DFT-LDA gives Sn2Pb2SeTe3 (R3m) (remark: doubtful: the gap is so narrow that the bands may be inverted) an electron band mass of 0.10 m₀. mTASK gives Ca6Se3S2 (#12) (remark: doubtful) an electron band mass of 0.63 m₀. r²SCAN+rVV10 gives zirconium germanate (#141) an electron band mass of 0.64 m₀. HSE predicts that Ca2SrBaS4 (#65) (remark: doubtful) has an electron band mass of 0.42 m₀. HSE gives InMg2AgO4 (#121) an electron band mass of 0.30 m₀. TASK gives K2CdSnS4 (I-42m) an electron band mass of 0.80 m₀. mTASK gives CdPbSe2 (#166) an electron band mass of 0.20 m₀. mBJ predicts that dipotassium oxide (#62) has an electron band mass of 0.51 m₀. r²SCAN gives Ba2CrNbO6 (Fm-3m) (remark: not the ground state) an electron band mass of 0.63 m₀. vdW-DF3-opt2 predicts that Pb2TeCl2 (R-3m) has an electron band mass of 0.23 m₀. GGA-PBEsol predicts that Pb3HgSe2Te2 (R-3m) (remark: doubtful: the gap is so narrow that the bands may be inverted) has an electron band mass of 0.16 m₀. r²SCAN gives Ca2SrSe3 (#164) an electron band mass of 0.40 m₀.